Calculated properties

According to PBEsol, the band of the Si-H stretch of SiH bonded to three Si (3 modes per cell) at the reacting site before the step SiHCl3(g) → SiCl3* + H* (at two bonded surface atoms (bare Si and bare Si)) on otherwise hydrogen-covered silicon (110) face (cell area 1.3 nm²) (remark: not checked against measurements; rough, from few k-points) has an infrared intensity (per cell, summed over both in-plane directions) of 210 km/mol.
According to PBEsol, the band of the O-H stretch of hydrogen-bonded OH bonded to Si (5 modes per cell) on α-quartz SiO2(10-10) with 7.6 vicinal silanols per nm² (cell area 1.3 nm²) (remark: not checked against measurements; rough, from few k-points) has an infrared intensity (per cell, summed over both in-plane directions) of 11000 km/mol.